Calculated properties

bare AlN(10-10) following fluorine adsorption, 8.6 × 10¹⁴ cm⁻² F added, reaction F(g) → F(surface), surface area of 0.93 nm² per cell
functional: rev-vdW-DF2//r2SCAN+rVV10
remark: not checked against measurements; a rebuilt layer, which a real surface needn't reach
coverage-averaged reaction energy, 0 → this coverage: -5.30 eV

F-adsorbed Al(111) (θ = 3.6 F/nm², initially adsorbate-free surface), reaction F(g) → F(surface), surface area of 0.83 nm² per cell
functional: r2SCAN+rVV10
remark: this method missed its lab check; a rebuilt layer, which a real surface needn't reach
coverage-averaged reaction energy, 0 → this coverage: -5.25 eV

rearranged clean β-Si3N4(0001) following N → 3 F substitution at 2.7 sites/nm², reaction N(surface) + 3 HF(g) → 3 F(surface) + NH3(g), surface area of 1.50 nm² per cell
functional: HSE06//r2SCAN+rVV10
remark: not checked against measurements; a rebuilt layer, which a real surface needn't reach; its edge-sharing tetrahedra may be unusually reactive; this coverage is unstable against its neighbours, or a lower structure was missed
coverage-averaged reaction energy, 0 → this coverage: -7.26 eV
mean energy of reaction for raising the coverage from 2.0 per nm² to this value: -2.02 eV

Si(100)-(2×1) with one OH and one H on each dimer, all OH on the same side of the dimer row, after replacing 1.7 OH per nm² by Cl, reaction OH(surface) + HCl(g) → Cl(surface) + H2O(g), surface area of 1.18 nm² per cell
functional: RPBE//r2SCAN+rVV10
remark: r2SCAN+rVV10 missed its lab check on metals
coverage-averaged reaction energy, 0 → this coverage: -0.20 eV
mean energy of reaction for raising the coverage from 0.8 per nm² to this value: -0.21 eV

fluorinated HfO2(-111) (monoclinic, rearranged, with F) following O → 2 F substitution at 1.5 sites/nm², reaction O(surface) + 2 HF(g) → 2 F(surface) + H2O(g), surface area of 1.31 nm² per cell
functional: HSE06//r2SCAN+rVV10
remark: not checked against measurements; a rebuilt layer, which a real surface needn't reach
coverage-averaged reaction energy, 0 → this coverage: -1.26 eV
mean energy of reaction for raising the coverage from 0.8 per nm² to this value: -1.34 eV

initially bare Si0.5Ge0.5(100), with buckled dimers (p(2×2)), after adsorbing 4.9 F per nm², reaction 1/2 F2(g) → F(surface), surface area of 1.23 nm² per cell
functional: r2SCAN+rVV10
remark: this method missed its lab check on metals; a rebuilt layer, which a real surface needn't reach; one random arrangement of the alloy
coverage-averaged reaction energy, 0 → this coverage: -4.49 eV
mean energy of reaction for raising the coverage from 3.3 per nm² to this value: -4.12 eV

(111)-oriented bixbyite-phase Y2O3 with HCl adsorbed on its previously bare surface at an areal density of 1.5 nm⁻², reaction HCl(g) → HCl(surface, split or whole), surface area of 1.94 nm² per cell
functional: rev-vdW-DF2//r2SCAN+rVV10
remark: not checked against measurements
coverage-averaged reaction energy, 0 → this coverage: -3.08 eV
mean energy of reaction for raising the coverage from 0.5 per nm² to this value: -3.02 eV

initially bare Mo(110), after adsorbing 3.6 F per nm², reaction 1/2 F2(g) → F(surface), 0.84 nm² cell
functional: r2SCAN+rVV10
remark: this method missed its lab check
coverage-averaged reaction energy, 0 → this coverage: -4.37 eV
mean energy of reaction for raising the coverage from 1.2 per nm² to this value: -4.40 eV

H-adsorbed Ru(0001) (θ = 23.8 H/nm², initially adsorbate-free surface), reaction 1/2 H2(g) → H(surface), surface area of 0.76 nm² per cell
functional: RPBE//r2SCAN+rVV10
remark: r2SCAN+rVV10 missed its lab check
coverage-averaged reaction energy, 0 → this coverage: -0.11 eV
mean energy of reaction for raising the coverage from 15.9 per nm² to this value: 0.48 eV

Cl-adsorbed Cu(110) (θ = 1.4 Cl/nm², initially adsorbate-free surface), reaction Cl(g) → Cl(surface), surface area of 0.72 nm² per cell
functional: rev-vdW-DF2//r2SCAN+rVV10
remark: r2SCAN+rVV10 missed its lab check
coverage-averaged reaction energy, 0 → this coverage: -3.60 eV

(0001) surface of α-Al2O3 with 0.7 HCl per nm² adsorbed on the clean surface, reaction HCl(g) → HCl(surface, split or whole), surface area of 1.37 nm² per cell
functional: rev-vdW-DF2//r2SCAN+rVV10
remark: not checked against measurements
coverage-averaged reaction energy, 0 → this coverage: -2.07 eV

initially clean Ge(100)-p(2×2) with buckled dimers after adsorption of 3.1 Cl atoms per nm², reaction 1/2 Cl2(g) → Cl(surface), surface area of 1.28 nm² per cell
functional: r2SCAN+rVV10
remark: this method missed its lab check on metals
coverage-averaged reaction energy, 0 → this coverage: -2.26 eV
mean energy of reaction for raising the coverage from 1.6 per nm² to this value: -2.25 eV

4H-SiC(0001), with one H on each top Si atom, after adsorbing 3.1 HF per nm², reaction HF(g) → HF(surface, split or whole), surface area of 0.98 nm² per cell
functional: rev-vdW-DF2//r2SCAN+rVV10
remark: r2SCAN+rVV10 missed its lab check on metals; a rebuilt layer, which a real surface needn't reach; on the hexagonally stacked one of this polytype's two terraces
coverage-averaged reaction energy, 0 → this coverage: -0.89 eV
mean energy of reaction for raising the coverage from 2.0 per nm² to this value: -1.00 eV

originally bare rutile-type TiO2(110) slab with 5.2 O nm⁻² removed and 2 Cl added in place of each, reaction O(surface) + 2 HCl(g) → 2 Cl(surface) + H2O(g), surface area of 1.15 nm² per cell
functional: rev-vdW-DF2//r2SCAN+rVV10
remark: not checked against measurements; a rebuilt layer, which a real surface needn't reach; sensitive to the slab's thickness
coverage-averaged reaction energy, 0 → this coverage: -0.56 eV
mean energy of reaction for raising the coverage from 3.5 per nm² to this value: -0.04 eV

OH-terminated amorphous SiO2 (restructured, HCl uptake of 5.5 molecules nm⁻²), reaction HCl(g) → HCl(surface, split or whole), surface area of 1.45 nm² per cell
functional: HSE06//r2SCAN+rVV10
remark: not checked against measurements; a rebuilt layer, which a real surface needn't reach; one patch of a glass that a learned potential made
coverage-averaged reaction energy, 0 → this coverage: -0.24 eV
mean energy of reaction for raising the coverage from 4.1 per nm² to this value: 0.06 eV